PET-OMAD-S (machine-learned potential) predicts that In2PSb in C2/m, No. 12 has a formation energy per atom of -0.01 eV atom⁻¹.
DFT (PBEsol) gives CuZn3Te4 in P-43m (+2% biaxial strain in the (110) plane) (remark: without LO-TO splitting) a highest-frequency Γ mode without LO–TO splitting of 183 cm⁻¹.
DFT (r2SCAN) predicts that La3P2Te in Immm, No. 71 has a lowest zone-center optical phonon frequency (negative if imaginary) of 71.43 cm⁻¹.
GW (G0W0@r2SCAN) gives BaC2 in C2/c a calculated band-gap energy of 3.96 eV.
DFT (r2SCAN) predicts that MgPb4TeSe4 in I4/m, No. 87 has a directional harmonic mean hole mass ⟨1/mh*⟩⁻¹ of 0.292 m_e.
HISS gives Bi2Sc6SbS3 in C2/m, No. 12 (uniaxially strained by +1.6% along [010]) a DOS near EF (about ±0.4 eV) of 0.362 states/eV per atom, an energy difference ΔE with respect to the unstrained lattice of 1.922 meV/atom and a longitudinal stress in uniaxial tension (+) or compression (−) of 1.745 GPa.
DFT (LDA) gives Si5C in P3m1, No. 156 (same cell size and shape as Ge5C) (remark: without LO-TO splitting) a highest-frequency Γ mode without LO–TO splitting of 689 cm⁻¹.
DD-r2SCANH gives AlGaTeS in P3m1, No. 156 ((0001) biaxial strain, ε = -0.8%) a calculated direct band gap of 1.956 eV.